First-principles data

formula & symmetry & theory & net spin moment [μB per atom] \\
\hline
Al3 Ir1 Ta2 & No. 194 & DFT-PBEsol & 0.00 \\